Computed values

1. SnSiO4 (C2): mBJ CBM effective mass 0.90 m_e
2. monoclinic TaSnSe4 (C2/m), ultrathin sheet, 2-layer: GGA-PBE vacuum work function 5.4 eV
3. trigonal TiCoNi2Al2 (P3m1): SevenNet-0 (machine-learned potential) enthalpy of formation -0.7 eV atom⁻¹
4. monoclinic AlIn5PAs5 (Pm): PET-MAD-S 1.6 (machine-learned potential) enthalpy of formation -0.4 eV atom⁻¹
5. rhombohedral CdZn4S5 (R3m): GGA-PBEsol lowest Γ-point phonon frequency excluding acoustic modes (imaginary reported as negative) 38.68 cm⁻¹
6. rhombohedral CdHgSSe (R3m), zinc-on-cadmium substitution (ZnCd), 1 of 7 replaced: GGA-PBEsol calculated highest occupied to lowest unoccupied eigenvalue gap 0.000 eV
7. orthorhombic WTiO4 (Cmmm): GGA-PBE (remark: doubtful: it includes the strain energy of another functional's geometry) enthalpy of formation -2.4 eV atom⁻¹
8. rhombohedral Pb5S3Te2(11-20) surface (R-3m), 4.3-Å-thick slab: GGA-PBEsol IP 4.7 eV